Calculated properties

Formula  Space group  Case  Method  Remark  Result
amorphous indium gallium zinc oxide with an atomic ratio of In:Ga:Zn = 3:1:1  -  In atom (bonded to 6 O; 3.59 Å from the defect) at an O vacancy holding one H (charge +1; as H on metal; the missing O was bonded to 2 In and 1 Ga; nearest metals Ga at 1.8 Å, In at 2.1 Å, In at 2.6 Å, In at 3.2 Å and In at 3.7 Å)  HSE06 on r2SCAN geometries  such values missed their lab check, which had only other elements; a learned potential made the glass  quadrupole coupling C_Q of ¹¹⁵In -81 MHz
HF2⁻ attack on a Si(OH)F2-GeH3 cluster representing SiGe with Si–Ge bond rupture in aqueous medium  -  1 M etchant, 3 more waters treated explicitly, associative channel  LC-ωPBE-D3(BJ)/SMD//B3LYP-D4  this method missed its lab check  Gibbs energy of the fourth intermediate relative to the separated reactants (with the bond broken and a new group on the center, 25 °C) 26.1 kJ/mol; Gibbs energy of the product complex relative to the separated reactants (25 °C) -107.6 kJ/mol
InAl3P4  No. 215  point defect Sb_{In}, chemically ordered alloy  r2SCAN with HSE06 band edges  the host's gap may be too narrow  transition level above valence band (+2/+1) 1.17 eV; transition level below conduction band (+2/+1) 1.24 eV; transition level above valence band (+1/0) 1.66 eV; transition level below conduction band (+1/0) 0.75 eV
amorphous In-Ga-Zn oxide (In:Ga:Zn = 1:4:1)  -  O atom (bonded to 1 In and 2 Ga; 2.67 Å from the defect) at an O vacancy holding one H (charge +1; as H on metal; the missing O was bonded to 1 In and 2 Ga; nearest metals Ga at 2.0 Å, In at 2.1 Å, Ga at 2.2 Å, Ga at 3.1 Å and In at 3.6 Å)  DFT (r2SCAN)  not checked against measurements; a learned potential made the glass; without the cell's charged background, about 0.2 eV higher per unit of positive charge; with the core hole its sign may differ  initial-state O 1s binding-energy shift (relative to its element's mean in the defect-free film) -0.07 eV; initial-state O 1s binding-energy shift (relative to the same atom without the defect) 0.11 eV